Computed values

With PBEsol ΔSCF on r²SCAN+rVV10 geometries, we obtain for a surface Co atom (bonded to H and 9 Co, and to Si of the adsorbate; 0.1 Å above the adsorbate-free surface's top heavy atom) beside reacted SiH(NMe2)3 (split into C6H18N3Si (on Co) and H (on Co)) on bare Co(0001) surface (coverage 1.19 per nm²) (remark: its lab check passed, but had no case like this; its calibration, in a metal, may not carry over; other products may be lower; about the mean of a spin-split line) a Co 2p3/2 BE (vs. EF, one-point calibration to experiment) of 778.29 eV.

Calculations on an O atom (bonded to 3 In and 1 Zn; 2.67 Å from the defect) at an O vacancy (charge +2; the missing O was bonded to 3 In and 1 Zn; nearest metals Zn at 1.9 Å, In at 2.1 Å, In at 2.4 Å, In at 2.9 Å and In at 3.3 Å) in amorphous In-Zn oxide (In:Zn = 2:1) with r²SCAN (remark: not checked against measurements; a learned potential made the glass; includes a lasting rearrangement of the glass; without the cell's charged background, about 0.2 eV higher per unit of positive charge; with the core hole its sign may differ) yield an initial-state O 1s core-level shift (CLS) from the mean O binding energy in the defect-free film of 0.66 eV and an initial-state contribution to the O 1s binding energy shift, referenced to the same atom with no defect present of 0.26 eV.

Calculations on gaseous InCl2(NSi2H6) (name: dichloro(disilylamido)indium) with CCSD(T)//ωB97X-D3(BJ) (remark: not checked against measurements; the ion is at best metastable) yield an adiabatic IP of 9.28 eV.

With HSE06-D3(BJ)//r²SCAN+rVV10, we obtain for the reaction O-H* + HfCpCl3 → O-Hf(C5H5)Cl2* + HCl (HfCpCl3 = trichloro(cyclopentadienyl)hafnium) at a full inhibitor layer of (dimethylamino)trimethylsilane (bound by SiMe3(NMe2) + H* → SiC3H9* + C2H7N; 2.5 per nm²) on amorphous HfO2 with 6.7 OH per nm² (1.19 nm² cell) (remark: not checked against measurements; one patch of a glass that a learned potential made) an E(separated products) − E(separated reactants) of -0.06 eV.

With rev-vdW-DF2, we obtain for the dissociation of adsorbed Ti(NH₃)Cl₂ into adsorbed Ti(NH₂)Cl₂ and H on the N/Ti-terminated TiN(100) surface a r(N···H) of the scissile bond in the transition structure of 1.34 angstrom, a ν‡ (magnitude of the imaginary frequency, fixed slab) of 1333 cm^-1, a net adsorbate charge at the transition state from Bader analysis of 0.05 e and a zero-point energy correction to the forward activation energy of -0.15 eV.

Calculations on the ISF lying in the (111) plane of ZnS (#216) (with 2×10²⁰ free holes per cm³) with LDA on r²SCAN geometries (remark: not checked against measurements) yield a fault energy per unit area of 16.5 mJ/m².

Calculations on a 6-layer stack of InSe in AbbA BccB CaaC AbbA BccB CaaC stacking (sites lettered from the bottom, anions in capitals) with rev-vdW-DF2 with spin-orbit coupling (remark: not checked against measurements) yield a mean electrostatic potential at the atomic positions in layer 2 referenced to that in layer 1 (bottom layer counted first) of 14.8 mV, a mean electrostatic potential at the atomic positions in layer 3 referenced to that in layer 2 (bottom layer counted first) of -0.6 mV, a mean electrostatic potential at the atomic positions in layer 4 referenced to that in layer 3 (bottom layer counted first) of -4.0 mV, a mean electrostatic potential at the atomic positions in layer 5 referenced to that in layer 4 (bottom layer counted first) of -8.7 mV and a mean electrostatic potential at the atomic positions in layer 6 referenced to that in layer 5 (bottom layer counted first) of -28.7 mV.

Calculations on SiH₄ on Si(100)-(2×1) where every dimer carries one NH₂ on one atom and one H on the other, the NH₂ always on the same side of the row (coverage 0.85 per nm², intact) with RPA+rSE@PBEsol//r²SCAN+rVV10 (remark: not checked against measurements) yield an energy of adsorption, negative when adsorption is favorable of -0.20 eV.

Calculations on the electron-induced cleavage of a free MoCl₂(CO)₂ molecule into neutral MoCl₂(CO), the CO⁺ fragment ion and 2 outgoing electrons with PBE0-D3(BJ)//ωB97X-D3(BJ) (remark: not checked against measurements; a ground state's spin is unsure) yield a thermochemical threshold at 0 K of 15.89 eV.

With HSE06 on r²SCAN geometries, we obtain for an O atom (bonded to 3 In; to 4 In without the defect; 3.66 Å from the defect) at an O vacancy (charge 0; the missing O was bonded to 4 In; nearest metals In at 1.7 Å, In at 2.3 Å, In at 2.6 Å, In at 2.7 Å and Ga at 3.4 Å) in amorphous In-Ga-Zn oxide (In:Ga:Zn = 10:1:1) (remark: such values missed their lab check; a learned potential made the glass; it may ionize in a larger cell) an electric quadrupole coupling constant C_Q of the O-17 nucleus of -3.31 MHz.

With GGA-PBEsol, we obtain for the band of the bend of OH bonded to Si (mixed with the Si-O stretch of OH bonded to Si; the 3rd highest in wavenumber of 3 such; 2 modes per cell) at the reacting site before the step O-H* + SiH3(NiPr2) → O-SiH3* + HNiPr2 on a-SiO₂ terminated by OH at an areal density of 4.1 nm⁻² (1.5 nm² cell) (remark: not checked against measurements; one small patch, and a learned potential made the glass; less sure, as it couples to atoms that were held; rough, from few k-points) an IIR per cell (in-plane, x + y) of 820 km/mol.

Calculations on the loss of one N atom from adsorbed NHN to the Mo(321) surface, leaving NH* and N* with rev-vdW-DF2 (remark: not checked against measurements) yield a reaction energy for separately adsorbed reactants and products of -2.18 eV.

With PBE0-D3(BJ)//ωB97X-D3(BJ), we obtain for gaseous HfF4(SMe2) (name: (dimethyl sulfide)tetrafluorohafnium) (remark: not checked against measurements) an IE_v of 10.15 eV, an adiabatic ionization potential (cation consists of loosely bound fragments) of 8.92 eV, an adiabatic electron affinity (optimised anion fragmented but still loosely held together) of 0.63 eV and a vertical photodetachment energy of the anion (loosely associated fragments) of 4.42 eV.

With r²SCAN+rVV10, we obtain for one HCl molecule in organosilicate glass (SiCOH) with CH3/Si = 1 (Si₂₂C₂₂O₃₃H₆₆ model) (at one cell's bottleneck, centred 1.94 Å from the nearest atom of the undisturbed glass, closest contact H to O 1.60 Å) (remark: not checked against measurements; the glass is a bond-switching model; a lower path may be missing) a permeation energy barrier ΔE_perm (top of the easiest pathway through the glass, with the free gas as zero) of 0.31 eV, a diffusion barrier (highest point on the lowest-barrier path through the glass, relative to the lowest-energy site) of 0.67 eV and a ΔZPE (permeation barrier) of 0.06 eV.

With r²SCAN-D4/SMD//B3LYP-D4 with no outer waters, we obtain for the aqueous conversion of [Y(H3SiO4)(H2O)7]²⁺ (dodecahedral, singlet, ligand bound by 1 O, protonated at O ×3) to [Y(H3SiO4)(H2O)8]²⁺ (tricapped trigonal prismatic, singlet, ligand bound by 1 O, protonated at O ×3) (balanced by liquid water; ligand, in any protonation state: silicate) (remark: not checked against measurements) a standard Gibbs energy change at 25 °C of 25.2 kJ mol⁻¹.

Calculations on wurtzite AlN with Y on 8.33% of the cation sites, with the dopants filling adjacent basal planes in turn (stress-free, Al44Y4N48 cell) with HSE06 (remark: not checked against measurements) yield a lattice constant a of 3.160 angstrom and a c-axis length of 5.046 angstrom.

Calculations on the reaction [C3H7O]* + MoO2Cl2 → Cl* + [C3H7O]MoO2Cl at a full inhibitor layer of isopropanol (bound by iPrOH + OH* → C3H7O* + H2O; 3.6 per nm²), less one molecule per cell, on amorphous Al2O3 with 7.2 OH per nm² (1.11 nm² cell, gas at 10 Pa) with transition-state theory on r²SCAN+rVV10 (remark: not checked against measurements; an unconfirmed saddle; one patch of a glass that a learned potential made; the slab has a lower form; with estimated vibrations) yield a log10 of the site-normalized net reaction rate in s⁻¹ at 250 °C, with competing channels neglected of 2.8, a log10 of the site-normalized net reaction rate in s⁻¹ at 400 °C, with competing channels neglected of 2.0 and a log10 of the site-normalized net reaction rate in s⁻¹ at 550 °C, with competing channels neglected of 1.5.

With HSE06 on r²SCAN geometries, we obtain for yttrium interstitial in amorphous Si₄O₅N₂ (charge +3, Fermi level at mid-gap, mean over cells' lowest sites) (remark: not checked against measurements; a learned potential made the glass) an insertion energy relative to an isolated Y atom of -3.45 eV.

With ωB97M-V//r²SCAN+rVV10, we obtain for the etch step *OH + *OH → *O + H2O(g) (H2O forming from OH and a neighbouring OH; once the site has reacted with 2 HBr) on uncovered (110) surface of TiO₂ in the rutile structure (1.15 nm² cell) (remark: not checked against measurements; a better way to the gas may need less; sensitive to the slab's thickness; the initial surface may have a lower form) an effective barrier including desorption, defined as the largest rise from any state to a later state of 2.37 eV.

Calculations on gaseous CrOCl (name: chlorooxochromium) with ωB97M-V without VV10//ωB97X-D3(BJ) (remark: not checked against measurements) yield a mean static electronic polarisability of 7.57 Å³.

With optB88-vdW//rev-vdW-DF2, we obtain for the reaction Al(iPr-amd)Cl* → Al(iPr-amd)* + Cl* on Al-terminated θ-CuAl2(001) (iPr-amd: N,N'-diisopropylacetamidinate) (remark: this method puts whole depositions too far uphill) a reaction energy for separately adsorbed reactants and products of 0.49 eV.

With r²SCAN+rVV10, we obtain for H2O adsorbed on a full inhibitor layer of trimethoxy(propyl)silane (bound by Si(nPr)(OMe)3 → SiC6H15O3* + ½ H2; 1.9 per nm²) on bare Ru(0001) (1.57 nm² cell) a dipole moment change per cell upon adsorption (positive end outward = positive) of 0.07 e Å, a work function change upon adsorption of -0.08 eV, a zero-point energy (ZPE) contribution to the adsorption energy of 0.12 eV and an adsorption entropy from harmonic vibrational frequencies at 250 °C and 1 bar of -157 J/(mol K).

With harmonic transition-state theory on RPBE//rev-vdW-DF2, we obtain for CHCHO* → HCO* + CH* on Pt(111) a log10 of the forward rate coefficient in s⁻¹ at 200 °C of 3.9, a log10 of the forward rate coefficient in s⁻¹ at 300 °C of 5.5, a log10 of the forward rate coefficient in s⁻¹ at 400 °C of 6.6 and a log10 of the reverse reaction rate per site in s⁻¹ at unit coverages and 300 °C of -2.7.

With rev-vdW-DF2, we obtain for Al(CH3)Cp adsorbed on Al/Ir-terminated IrAl(110) a smallest bond length between Al of the adsorbate and Ir of the surface of 2.54 angstrom, a shortest adsorbate-surface Al-Al bond length of 2.57 angstrom, a smallest bond length between C of the adsorbate and Ir of the surface of 2.22 angstrom, a smallest bond length between C of the adsorbate and Al of the surface of 2.27 angstrom, a maximum Al–C bond distance in the adsorbate of 2.23 angstrom and a r_max(C–C), adsorbate-internal bonds of 1.52 angstrom.

With ωB97M-V//ωB97X-D3(BJ), we obtain for the dissociative attachment process e + GaF₂Cl → F + GaFCl⁻ in the gas phase (remark: not checked against measurements) a thermochemical threshold at 0 K of 2.07 eV.

With rev-vdW-DF2, we obtain for CoSi deposition via Co(CO)₄(g) + SiH₂I₂(g) → CoSi(s) + 4 CO(g) + 2 HI(g) (remark: this method missed its lab check, putting depositions too far uphill) an electronic reaction energy ΔEr of 2.30 eV, a reaction free energy at 200 °C with each gas at 1 bar of -0.37 eV, a reaction free energy at 300 °C with each gas at 1 bar of -0.87 eV and a reaction free energy at 400 °C with each gas at 1 bar of -1.36 eV.

Calculations on gaseous SiHCl3 (name: trichlorosilane (TCS)) with r²SCAN-D4//ωB97X-D3(BJ) (remark: not checked against measurements) yield a vertical electron detachment energy of the anion of 2.72 eV.

Calculations on the dissociation of adsorbed CH₃CHCH into adsorbed CH₃CCH and H on the Co/Si-terminated CoSi₂(110) surface with harmonic transition-state theory on optB88-vdW//rev-vdW-DF2 (remark: the same calculation in rev-vdW-DF2 missed its lab check on barriers) yield a log10 of the forward rate coefficient in s⁻¹ at 200 °C of 4.8, a log10 of the forward rate coefficient in s⁻¹ at 300 °C of 6.1, a log10 of the forward rate coefficient in s⁻¹ at 400 °C of 7.1 and a log10 of the reverse reaction rate per site in s⁻¹ at unit coverages and 300 °C of 7.2.

Calculations on N at the Ge position in ordered Ge₀.₂₅Si₀.₇₅ (#115) (an ordered alloy) with r²SCAN with HSE06 band edges (remark: this method missed its lab check) yield a maximum stable charge state of 1 e.

Calculations on the aqueous cleavage of the Si-O bond of Si(OCH2CH3)3-OCH2CH3 by water (3 further explicit waters, in pure water, associative path) with ωB97M-V/SMD//B3LYP-D4 (remark: this method missed its lab check) yield a gas-phase electronic term ΔE‡_gas of the Gibbs energy of activation at 25 °C of 39.2 kJ mol⁻¹, a continuum solvation component of the Gibbs free energy barrier at 25 °C of -6.9 kJ mol⁻¹, a zero-point correction to the Gibbs free energy barrier at 25 °C of 12.7 kJ mol⁻¹, a thermal enthalpy contribution to the Gibbs free energy of activation at 25 °C of -6.5 kJ mol⁻¹ and a ΔG‡ − ΔH‡ at 25 °C (entropic term, −TΔS‡) of 62.7 kJ mol⁻¹.

Calculations on La on Zr's site in ZrO2 (Pca21) with r²SCAN with HSE06 band edges + a polaron self-interaction correction (remark: a charge may not be stable; such peaks were too low in GaN; this method missed its lab check on levels) yield a luminescence peak if a centre of charge 0 captures an electron radiatively of 3.38 eV.

Calculations on the gas-phase dissociative electron attachment e⁻ + MoClBr2 → MoClBr⁻ + Br with r²SCAN-D4//ωB97X-D3(BJ) (remark: not checked against measurements) yield a thermochemical threshold at 0 K of 1.00 eV.